DFT results

crystal  space group  case  functional  remark  result  experiment
VW  Pm-3m, #221  -  vdW-DF3-opt2  -  electronic DOS in a window of about ±0.4 eV centered on the Fermi energy 0.900 states/eV per atom  -
monoclinic Ga2S3  Cc  Rh substituting for Ga (site 2 of 2), 1 in 12  DSH  doubtful  calculated largest energy gap near the Fermi level 1.603 eV  undoped Ga2S3 (Cc): band gap = 3.2 eV
ZrCuAl  P-6m2  -  DFT (PBEsol)  -  K0 115 GPa  -
Mg2Zn5S7  R3m  -  GW (G0W0 from r²SCAN)  -  calculated largest energy gap near the Fermi level 3.831 eV; calculated electronic gap between occupied and empty levels 3.831 eV  -
Zr2SbP  P63/mmc  Hf substituting for Zr, 1 in 16  r²SCAN-L  -  electronic DOS in a window of about ±0.4 eV centered on the Fermi energy 0.319 states/eV per atom  -
TaNi4Cu  F-43m, #216  neutral copper vacancy (V_Cu), relative to the pure elements, supercell of 24 atoms  DFT (PBEsol)  -  formation energy 2.0 eV  -
Nb3CN2  P21, #4  substitutional arsenic impurity at the nitrogen site (As_N) (site 1 of 2), substitution level 1/8  PET-MAD-S 1.6 (machine-learned potential)  -  substitution energy E_sub 4.4 eV  -
arsenopyrite-type rhodium diphosphide  -  (100)-oriented surface, 5.3 Å slab  HISS  doubtful: it includes the strain energy of another functional's geometry  surface energy 1.5 J/m^2  -
PaCl4  I41/amd  (001) surface, 5.6 Å film  PBEsol+SOC  doubtful  magnetization M 0.1 Bohr magnetons per atom  -
TiPd6Ni  P4/mmm  -  PBEsol+DMFT  -  max. long-lived d moment (PM state) 0.651 μB; largest instantaneous d-shell magnetic moment 1.569 μB  -
PbCaTe2  P4/mmm  -  WC  -  calculated Eg 1.0 eV  -
ScCoCuSn  F-43m, #216  substitutional iron impurity at the copper site (Fe_Cu), substitution level 1/8  DFT (PBEsol)  -  electronic DOS in a window of about ±0.4 eV centered on the Fermi energy 0.682 states/eV per atom  -